First-principles data

Formula, Symmetry, Case, Method, Result
LaYAl2O6, No. 155, -2% biaxial strain in the (10-10) plane, MACE-MPA-0 (machine-learned potential), "average in-plane normal stress (+ tensile, − compressive) -8.417 GPa"
CuRh2P2I2, No. 216, -, DFT (PBE), formation energy -0.17 eV/atom